Calculated properties

GGA-PBEsol run on anatase TiO2 (I41/amd), Fe migration by the interstitial mechanism, path: the lowest for long-range travel, charge +3 (remark: not checked against measurements) finished: migration energy barrier = 0.70 eV, activation volume for migration (positive when the barrier increases with pressure) = 0.8 Å³
GGA-PBEsol run on zinc blende ZnS (F-43m), arsenic interstitial (As_i), lowest-energy state along the hop path (remark: a rival form or path lies close; not checked against measurements) finished: Ω_rel for q = -1 with EF at the valence-band maximum = 28.3 Å³, relaxation volume ΔV_rel of the -1 charge state, Fermi energy at the conduction band edge = 19.6 Å³
HSE06 on r²SCAN geometries run on amorphous In-Ga-O with In:Ga = 1:1, Ga atom (bonded to 4 O; 3.64 Å from the defect) at interstitial H (charge -1; as H on metal; nearest metals Ga at 1.7 Å, In at 1.8 Å, Ga at 2.7 Å, In at 3.1 Å and Ga at 3.3 Å) (remark: such values missed their lab check; a learned potential made the glass; usually not the lowest form at this charge; includes a lasting rearrangement of the glass; the sign means little, as η is near 1) finished: ⁷¹Ga quadrupole coupling C_Q (eQV_zz/h) = -21.8 MHz
binary-encounter-Bethe (BEB) theory on G0W0 levels//ωB97X-D3(BJ) run on gaseous Ga(iPr)2, name: diisopropylgallium (remark: not checked against measurements) finished: Maxwell-averaged electron ionisation rate coefficient ⟨σv⟩ at Te = 2 eV = 1.1e-15 m³/s, Maxwell-averaged electron ionisation rate coefficient ⟨σv⟩ at Te = 3 eV = 6.3e-15 m³/s, Maxwell-averaged electron ionisation rate coefficient ⟨σv⟩ at Te = 5 eV = 3.4e-14 m³/s, Maxwell-averaged electron ionisation rate coefficient ⟨σv⟩ at Te = 10 eV = 1.6e-13 m³/s
ωB97M-V//r²SCAN+rVV10 run on fluorinated bixbyite In2O3(111), with 3.4 F per nm², ligand transfer F* + SiCl2(CH3)2 → Cl* + SiFCl(CH3)2, which hands Cl to a top In atom (originally bonded to 3 O and 3 F), 1.78 nm² cell (remark: r2SCAN+rVV10 missed its lab check on barriers; a more strongly bound state lies off this path; the reagent may bind far more strongly at the surface's O) finished: overall barrier height with desorption, max(Ej − Ei) for state j after state i = 0.76 eV
PBEsol on HSE06 geometries run on wurtzite aluminum nitride (P63mc), cobalt on the aluminum site (Co_Al), charge -2, spin 1, about C1 symmetry, nucleus: N with 3 Al at 1.81 to 1.82 Å and 1 Co at 2.11 Å, 2.11 Å from the atom with the most spin (remark: the sign means little, as η is near 1) finished: CQ(¹⁴N) = -0.52 MHz
r²SCAN run on monoclinic hafnium oxide (P21/c), copper-scandium pair (Cu_i–Sc_Hf), net spin moment: 0 μB for charge +2, 1 μB for charge +1 (remark: such values missed their lab check) finished: Franck–Condon shift dFC in charge state +2, from the geometry of charge state +1 = 0.81 eV, Huang-Rhys parameter for charge state +2, from the relaxed geometry of charge state +1 = 17, effective vibrational energy ħΩ of the charge +2 state along the +2/+1 configuration coordinate = 39 meV, Franck–Condon shift dFC in charge state +1, from the geometry of charge state +2 = 0.97 eV, Huang-Rhys parameter for charge state +1, from the relaxed geometry of charge state +2 = 21, effective vibrational energy ħΩ of the charge +1 state along the +2/+1 configuration coordinate = 40 meV
rev-vdW-DF2 run on the reaction N2H4* → NH2NH* + H* on Ru(0001) precovered with 1.9 (MeCp) per nm², 1.59 nm² cell (remark: this method missed its lab check on clean surfaces' barriers; any barrier to entering the layer is left out) finished: transition-state energy relative to the gas-phase reactant = -0.48 eV